Relaxed structures from a DFT study of InP (P63mc); wurtzite structure, in shear on (10-10) along [-12-10]

They can include metastable forms, forms that only their symmetry keeps from distorting, and reference structures, such as a clean host or a free molecule. Many lattices were held, and may come from another functional.

The crystal (InP), relaxed in r2SCAN with its shear strain held at 1.4% and its other strains free:
{"group": "P2_1", "cell": {"a": 4.143, "b": 6.844, "c": 4.168, "beta": 119.4}, "sites": [["In", "2a", 0.3334, 0.9988, 0.6662], ["P", "2a", 0.3332, 0.6242, 0.6701]]}

The crystal (InP), relaxed in r2SCAN with its shear strain held at 3.5% and its other strains free:
{"group": "P2_1", "cell": {"a": 4.109, "b": 6.843, "c": 4.164, "beta": 118.43}, "sites": [["In", "2a", 0.3337, 0.9988, 0.1655], ["P", "2a", 0.3321, 0.6242, 0.1748]]}

The crystal (InP), relaxed in r2SCAN with its shear strain held at 7% and its other strains free:
{"group": "P2_1", "cell": {"a": 4.056, "b": 6.837, "c": 4.152, "beta": 116.71}, "sites": [["In", "2a", 0.3347, 0.9988, 0.6646], ["P", "2a", 0.3283, 0.6242, 0.682]]}

The crystal (InP), relaxed in r2SCAN with its shear strain held at 10.5% and its other strains free:
{"group": "P2_1", "cell": {"a": 4.01, "b": 6.827, "c": 4.133, "beta": 114.88}, "sites": [["In", "2a", 0.3363, 0.9987, 0.6636], ["P", "2a", 0.3226, 0.6243, 0.6891]]}

The crystal (InP), relaxed in r2SCAN with its shear strain held at 14% and its other strains free:
{"group": "P2_1", "cell": {"a": 3.973, "b": 6.812, "c": 4.106, "beta": 112.93}, "sites": [["In", "2a", 0.3385, 0.9988, 0.6625], ["P", "2a", 0.3143, 0.6242, 0.6955]]}

The crystal (InP), relaxed in r2SCAN with its shear strain held at 17.5% and its other strains free:
{"group": "P2_1", "cell": {"a": 3.942, "b": 6.789, "c": 4.078, "beta": 110.92}, "sites": [["In", "2a", 0.3412, 0.9988, 0.1605], ["P", "2a", 0.3049, 0.6242, 0.2033]]}

The crystal (InP), relaxed in r2SCAN with its shear strain held at 21% and its other strains free:
{"group": "P2_1", "cell": {"a": 3.916, "b": 6.758, "c": 4.046, "beta": 108.85}, "sites": [["In", "2a", 0.3445, 0.9987, 0.6585], ["P", "2a", 0.2941, 0.6243, 0.7114]]}

The crystal (InP), relaxed in r2SCAN with its shear strain held at 24.5% and its other strains free:
{"group": "P2_1", "cell": {"a": 3.894, "b": 6.719, "c": 4.015, "beta": 106.77}, "sites": [["In", "2a", 0.3474, 0.9988, 0.6563], ["P", "2a", 0.2831, 0.6242, 0.7206]]}

The crystal (InP), relaxed in r2SCAN with its shear strain held at 31.5% and its other strains free:
{"group": "P2_1", "cell": {"a": 3.857, "b": 6.635, "c": 3.949, "beta": 102.54}, "sites": [["In", "2a", 0.3485, 0.9993, 0.1558], ["P", "2a", 0.2631, 0.6237, 0.2374]]}

The crystal (InP), relaxed in r2SCAN with its shear strain held at 35% and its other strains free:
{"group": "P2_1", "cell": {"a": 3.834, "b": 6.592, "c": 3.916, "beta": 100.44}, "sites": [["In", "2a", 0.3438, 0.0004, 0.6599], ["P", "2a", 0.2561, 0.6226, 0.7446]]}

The crystal (InP), relaxed in r2SCAN with its shear strain held at 28% and its other strains free:
{"group": "P2_1", "cell": {"a": 3.875, "b": 6.679, "c": 3.982, "beta": 104.65}, "sites": [["In", "2a", 0.3484, 0.999, 0.6557], ["P", "2a", 0.273, 0.624, 0.7289]]}

The crystal (InP), relaxed in PBEsol with its shear strain held at 1.4% and its other strains free:
{"group": "P2_1", "cell": {"a": 4.124, "b": 6.81, "c": 4.149, "beta": 119.4}, "sites": [["In", "2a", 0.3334, 0.9988, 0.6663], ["P", "2a", 0.3332, 0.6242, 0.6701]]}

The crystal (InP), relaxed in PBEsol with its shear strain held at 3.5% and its other strains free:
{"group": "P2_1", "cell": {"a": 4.089, "b": 6.809, "c": 4.144, "beta": 118.42}, "sites": [["In", "2a", 0.3334, 0.9988, 0.1656], ["P", "2a", 0.3322, 0.6242, 0.1748]]}

The crystal (InP), relaxed in PBEsol with its shear strain held at 7% and its other strains free:
{"group": "P2_1", "cell": {"a": 4.037, "b": 6.804, "c": 4.132, "beta": 116.71}, "sites": [["In", "2a", 0.3349, 0.9988, 0.1644], ["P", "2a", 0.3281, 0.6242, 0.1825]]}

The crystal (InP), relaxed in PBEsol with its shear strain held at 10.5% and its other strains free:
{"group": "P2_1", "cell": {"a": 3.991, "b": 6.793, "c": 4.112, "beta": 114.87}, "sites": [["In", "2a", 0.3372, 0.9988, 0.1631], ["P", "2a", 0.3214, 0.6242, 0.1899]]}

The crystal (InP), relaxed in PBEsol with its shear strain held at 14% and its other strains free:
{"group": "P2_1", "cell": {"a": 3.952, "b": 6.777, "c": 4.087, "beta": 112.94}, "sites": [["In", "2a", 0.3399, 0.9987, 0.6613], ["P", "2a", 0.313, 0.6243, 0.6976]]}

The crystal (InP), relaxed in PBEsol with its shear strain held at 17.5% and its other strains free:
{"group": "P2_1", "cell": {"a": 3.92, "b": 6.753, "c": 4.057, "beta": 110.92}, "sites": [["In", "2a", 0.3432, 0.9987, 0.659], ["P", "2a", 0.3027, 0.6243, 0.7059]]}

The crystal (InP), relaxed in PBEsol with its shear strain held at 21% and its other strains free:
{"group": "P2_1", "cell": {"a": 3.894, "b": 6.717, "c": 4.024, "beta": 108.84}, "sites": [["In", "2a", 0.3472, 0.9987, 0.1564], ["P", "2a", 0.2907, 0.6243, 0.215]]}

The crystal (InP), relaxed in PBEsol with its shear strain held at 28% and its other strains free:
{"group": "P2_1", "cell": {"a": 3.847, "b": 6.629, "c": 3.955, "beta": 104.63}, "sites": [["In", "2a", 0.3514, 0.999, 0.1539], ["P", "2a", 0.2679, 0.624, 0.2339]]}

The crystal (InP), relaxed in PBEsol with its shear strain held at 31.5% and its other strains free:
{"group": "P2_1", "cell": {"a": 3.824, "b": 6.578, "c": 3.92, "beta": 102.51}, "sites": [["In", "2a", 0.349, 0.9999, 0.6559], ["P", "2a", 0.2589, 0.6231, 0.7425]]}

The crystal (InP), relaxed in PBEsol with its shear strain held at 24.5% and its other strains free:
{"group": "P2_1", "cell": {"a": 3.87, "b": 6.677, "c": 3.989, "beta": 106.73}, "sites": [["In", "2a", 0.3498, 0.9988, 0.6552], ["P", "2a", 0.2792, 0.6242, 0.7238]]}

The crystal (InP), relaxed in RPBE with its shear strain held at 1.4% and its other strains free:
{"group": "P2_1", "cell": {"a": 4.223, "b": 6.967, "c": 4.249, "beta": 119.4}, "sites": [["In", "2a", 0.3335, 0.999, 0.6661], ["P", "2a", 0.3332, 0.624, 0.67]]}

The crystal (InP), relaxed in RPBE with its shear strain held at 3.5% and its other strains free:
{"group": "P2_1", "cell": {"a": 4.187, "b": 6.966, "c": 4.244, "beta": 118.43}, "sites": [["In", "2a", 0.3336, 0.999, 0.1654], ["P", "2a", 0.3322, 0.624, 0.1744]]}

The crystal (InP), relaxed in RPBE with its shear strain held at 7% and its other strains free:
{"group": "P2_1", "cell": {"a": 4.134, "b": 6.961, "c": 4.233, "beta": 116.73}, "sites": [["In", "2a", 0.3346, 0.999, 0.6646], ["P", "2a", 0.3288, 0.624, 0.6811]]}

The crystal (InP), relaxed in RPBE with its shear strain held at 10.5% and its other strains free:
{"group": "P2_1", "cell": {"a": 4.088, "b": 6.952, "c": 4.216, "beta": 114.91}, "sites": [["In", "2a", 0.3357, 0.9989, 0.1632], ["P", "2a", 0.3238, 0.6241, 0.1879]]}

The crystal (InP), relaxed in RPBE with its shear strain held at 14% and its other strains free:
{"group": "P2_1", "cell": {"a": 4.049, "b": 6.939, "c": 4.191, "beta": 112.98}, "sites": [["In", "2a", 0.338, 0.9988, 0.1622], ["P", "2a", 0.3161, 0.6242, 0.194]]}

The crystal (InP), relaxed in RPBE with its shear strain held at 17.5% and its other strains free:
{"group": "P2_1", "cell": {"a": 4.016, "b": 6.919, "c": 4.165, "beta": 110.99}, "sites": [["In", "2a", 0.3406, 0.9988, 0.6603], ["P", "2a", 0.3076, 0.6242, 0.7014]]}

The crystal (InP), relaxed in RPBE with its shear strain held at 21% and its other strains free:
{"group": "P2_1", "cell": {"a": 3.989, "b": 6.893, "c": 4.135, "beta": 108.94}, "sites": [["In", "2a", 0.3432, 0.9986, 0.158], ["P", "2a", 0.298, 0.6244, 0.2094]]}

The crystal (InP), relaxed in RPBE with its shear strain held at 24.5% and its other strains free:
{"group": "P2_1", "cell": {"a": 3.969, "b": 6.859, "c": 4.104, "beta": 106.85}, "sites": [["In", "2a", 0.3457, 0.9986, 0.656], ["P", "2a", 0.2876, 0.6244, 0.7175]]}

The crystal (InP), relaxed in RPBE with its shear strain held at 31.5% and its other strains free:
{"group": "P2_1", "cell": {"a": 3.933, "b": 6.783, "c": 4.038, "beta": 102.63}, "sites": [["In", "2a", 0.3486, 0.9987, 0.6545], ["P", "2a", 0.2673, 0.6243, 0.7343]]}

The crystal (InP), relaxed in RPBE with its shear strain held at 35% and its other strains free:
{"group": "P2_1", "cell": {"a": 3.907, "b": 6.745, "c": 4.003, "beta": 100.52}, "sites": [["In", "2a", 0.3453, 0.9995, 0.159], ["P", "2a", 0.2596, 0.6235, 0.2413]]}

The crystal (InP), relaxed in RPBE with its shear strain held at 28% and its other strains free:
{"group": "P2_1", "cell": {"a": 3.951, "b": 6.821, "c": 4.07, "beta": 104.74}, "sites": [["In", "2a", 0.3477, 0.9987, 0.655], ["P", "2a", 0.2772, 0.6243, 0.7257]]}
